Simulation summary

When a Ga atom (bonded to 4 O; 3.76 Å from the defect) at an O vacancy holding one H (charge +1; as H on metal; the missing O was bonded to 3 Ga; nearest metals Ga at 1.7 Å, Ga at 1.8 Å, Ga at 2.4 Å, Ga at 3.0 Å and Ga at 3.1 Å) in a-Ga2O3 is calculated with HSE06 on r2SCAN geometries (remark: such values missed their lab check; a learned potential made the glass; includes a lasting rearrangement of the glass), the ⁷¹Ga quadrupole coupling constant (C_Q) is 18.9 MHz.

We ran HSE06 on r2SCAN geometries on a Ga atom (bonded to 4 O; 3.88 Å from the defect) at interstitial H (charge +1; as a hydroxyl; nearest metals Zn at 2.4 Å, In at 2.6 Å, In at 2.7 Å, Zn at 2.9 Å and Zn at 3.0 Å) in amorphous InGaZnO4 (cooled at 3 K/ps) (remark: such values missed their lab check; a learned potential made the glass) and found that its ⁷¹Ga quadrupole coupling constant (C_Q) is 10.5 MHz.

We ran LAK on r2SCAN geometries on a Ga atom (bonded to 4 O at 1.81 to 1.91 Å) in amorphous Ga-Zn-O with Ga:Zn = 2:1 (defect-free, quenched sample 1) (remark: such values missed their lab check; a learned potential made the glass) and found that its ⁷¹Ga quadrupole coupling constant (C_Q) is -19.1 MHz.

We ran LAK on r2SCAN geometries on a Ga atom (with a share of the trapped electrons; neighbours O at 1.87, 1.87 and 1.89 Å; nearest metal In at 2.49 Å; 1.61 Å from the defect) at an O vacancy (charge 0; the missing O was bonded to 1 In and 2 Ga; nearest metals Ga at 1.6 Å, Ga at 1.8 Å, In at 2.2 Å, Ga at 3.2 Å and Ga at 3.5 Å) in amorphous In-Ga-O with In:Ga = 1:2 (remark: such values missed their lab check; a learned potential made the glass; the sign means little, as η is near 1) and found that its ⁷¹Ga quadrupole coupling constant (C_Q) is -17.3 MHz and its η (EFG) is 0.98.

We ran r2SCAN on a Ga atom (bonded to 5 O at 1.86 to 2.19 Å) in amorphous In-Ga-Zn oxide (In:Ga:Zn = 2:2:1) (defect-free, quenched sample 2) (remark: such values missed their lab check; a learned potential made the glass; the sign means little, as η is near 1) and found that its ⁷¹Ga quadrupole coupling constant (C_Q) is 15.7 MHz and its η (EFG) is 0.95.

When a Ga atom (bonded to 4 O; to 5 O without the defect; 2.62 Å from the defect) at an O vacancy holding one H (charge -1; as H on metal; the missing O was bonded to 3 Ga; nearest metals In at 1.6 Å, Zn at 1.7 Å, In at 2.6 Å, Ga at 2.7 Å and Zn at 3.9 Å) in non-crystalline In–Ga–Zn oxide with [In]:[Ga]:[Zn] = 1:2:1 is calculated with r2SCAN (remark: such values missed their lab check; a learned potential made the glass; metals trap two of the electrons, and in HSE06 such forms are almost never as stable as charge +1), the ⁷¹Ga quadrupole coupling constant (C_Q) is -13.6 MHz and the η (EFG) is 0.81.

We ran HSE06 on r2SCAN geometries on a Ga atom (bonded to 4 O; 2.52 Å from the defect) at an O vacancy holding one H (charge +1; as H on metal; the missing O was bonded to 2 In, 1 Ga and 1 Zn; nearest metals In at 2.1 Å, Zn at 2.2 Å, In at 2.2 Å, Ga at 2.5 Å and Zn at 3.0 Å) in non-crystalline In–Ga–Zn oxide with [In]:[Ga]:[Zn] = 2:1:1 (remark: such values missed their lab check; a learned potential made the glass) and found that its ⁷¹Ga quadrupole coupling constant (C_Q) is 20.2 MHz.